Simulation summary

Compound, Case, Functional, Remark, Result
low quartz (SiO2), "germanium–oxygen complex (Ge_{Si}–O_{i}), charge +2, C1 symmetry, local vibrational mode: the only one, mainly a stretch of O-O", RPBE at r2SCAN's lattice, "its lab check passed, but had no case like this", ν_harm 1376 cm^-1
otherwise H-covered Si(110), "band of the bend of SiH bonded to three Si (4 modes per cell) at the reacting site before the step BH3(g) → BH2* + H* (at two bonded surface atoms (bare Si and bare Si)), 1.3 nm² cell", r2SCAN+rVV10, -, intensity-weighted ⟨ν̃_harm⟩ 625 cm^-1; ν̃_harm with H replaced by ²H 466 cm^-1
Ge, "gallium–phosphorus complex (GaGe–PGe), at the measured lattice, charge 0, C3v symmetry, local vibrational mode: the highest of 2, 2-fold degenerate", RPBE, -, "harmonic mode frequency ω (64-site supercell, Brillouin zone sampled at one point) 344 cm^-1"
gaseous CoHF, name: fluorohydridocobalt, ωB97X-D3(BJ), -, "harmonic vibrational wavenumber (mode 1 of 4, in increasing order) 374 cm^-1; harmonic vibrational wavenumber (mode 2 of 4, in increasing order) 378 cm^-1; harmonic vibrational wavenumber (mode 3 of 4, in increasing order) 646 cm^-1; harmonic vibrational wavenumber (mode 4 of 4, in increasing order) 1865 cm^-1"
4H-SiC, "fluorine–oxygen complex (F_{i}–O_{i}), 4H polytype, charge +1, Cs symmetry, local vibrational mode: the only one, mainly a stretch of C-O", PBEsol at r2SCAN's lattice, -, ν_harm 1155 cm^-1
GaN, "hydrogen–nitrogen complex (H_{i}–N_{i}), charge 0, C1 symmetry, local vibrational mode: the highest of 8, mainly a stretch of N-H", RPBE at r2SCAN's lattice, -, ν_harm 3187 cm^-1
α-Al2O3, "carbon–chlorine complex (CAl–ClO), charge +2, C1 symmetry, local vibrational mode: the 2nd highest of 3", r2SCAN meta-GGA, "its lab check passed, but had no case like this", ν_harm 1434 cm^-1; harmonic vibrational wavenumber after ¹²C → ¹³C isotopic substitution of the defect's C 1392 cm^-1
gaseous AlBrI⁻, "singlet, anion of: bromoiodoaluminium", ωB97X-D3(BJ), -, "harmonic vibrational wavenumber (mode 1 of 3, in increasing order) 76 cm^-1; harmonic vibrational wavenumber (mode 2 of 3, in increasing order) 248 cm^-1; harmonic vibrational wavenumber (mode 3 of 3, in increasing order) 296 cm^-1"
AlN(0001) with NH2 and NH3 coadsorbed in a 3:1 ratio and occupying all top-layer Al sites, "band of the torsion of NH3 bonded to Al (mixed with the motion of the slab's own bonds; one mode per cell), lateral cell size 1.0 nm²", DFT (PBEsol), the slab has an unscreened polarization field, ν̃_harm 561 cm^-1
"OH-covered monoclinic HfO2(-111) (2.3 terminal OH nm⁻², 2.3 bridging OH nm⁻²)", "band of the bend of OH bonded to Hf and Zn (the lower in wavenumber of 2 such; one mode per cell) at the reacting site after the step O-H* + ZnEt2 → O-ZnEt* + C2H6, lateral cell size 1.3 nm²", r2SCAN+rVV10, such values missed their lab check in r2SCAN+rVV10; the product may have lower forms, ν̃_harm 541 cm^-1
β-Si3N4(0001) covered with NH2 (6.0 nm⁻²) and NH (6.0 nm⁻²), "band of the wag of NH2 bonded to Mo and Si (mixed with the twist of NH2 bonded to Mo and Si; one mode per cell) at the reacting site after the step Mo(CO)6 → Mo(CO)5* + CO, lateral cell size 1.5 nm²", rev-vdW-DF2, such values missed their lab check in r2SCAN+rVV10; the product may have lower forms, ν̃_harm 989 cm^-1
β-Ga2O3, "tin–hydrogen complex (Sn_{Ga}–H_{i}), charge 0, at a 6-fold site of Ga, Cs symmetry, local vibrational mode: the highest of 3, an asymmetric Ga-H-Ga stretch", r2SCAN meta-GGA, -, ν_harm 1680 cm^-1; harmonic wavenumber with deuterium substituted for the hydrogen atom of the defect 1207 cm^-1
gaseous OsS3⁺, "doublet, cation of: osmium trisulfide", ωB97X-D3(BJ), -, "harmonic vibrational wavenumber (mode 1 of 6, in increasing order) 145 cm^-1; harmonic vibrational wavenumber (mode 2 of 6, in increasing order) 189 cm^-1; harmonic vibrational wavenumber (mode 3 of 6, in increasing order) 190 cm^-1; harmonic vibrational wavenumber (mode 4 of 6, in increasing order) 574 cm^-1; harmonic vibrational wavenumber (mode 5 of 6, in increasing order) 574 cm^-1; harmonic vibrational wavenumber (mode 6 of 6, in increasing order) 603 cm^-1"
H:Si0.5Ge0.5(100)-2×1 with both atoms of every dimer singly H-terminated, "band of the bend of GeH bonded to Ge and two Si (2 modes per cell) at the reacting site after the step Si-H* + HfCl4 → Si-HfCl3* + HCl, lateral cell size 1.2 nm²", rev-vdW-DF2, one random arrangement of the alloy; the product may have lower forms, intensity-weighted ⟨ν̃_harm⟩ 534 cm^-1
hydroxyl-terminated monoclinic ZrO2(-111) with 2.3 terminal and 2.3 bridged OH per nm² plus 2.3 coadsorbed H2O per nm², "band of the Zr-O stretch of OH bonded to Zr (3 modes per cell), lateral cell size 1.3 nm²", r2SCAN+rVV10, "such values missed their lab check in r2SCAN+rVV10; less sure, as it couples to atoms that were held", intensity-weighted ⟨ν̃_harm⟩ 481 cm^-1; ν̃_harm with H replaced by ²H 458 cm^-1
gaseous SiHFCl⁻, "singlet, anion of: chlorofluorosilyl radical", ωB97X-D3(BJ), -, "harmonic vibrational wavenumber (mode 1 of 6, in increasing order) 216 cm^-1; harmonic vibrational wavenumber (mode 2 of 6, in increasing order) 380 cm^-1; harmonic vibrational wavenumber (mode 3 of 6, in increasing order) 705 cm^-1; harmonic vibrational wavenumber (mode 4 of 6, in increasing order) 750 cm^-1; harmonic vibrational wavenumber (mode 5 of 6, in increasing order) 836 cm^-1; harmonic vibrational wavenumber (mode 6 of 6, in increasing order) 1886 cm^-1"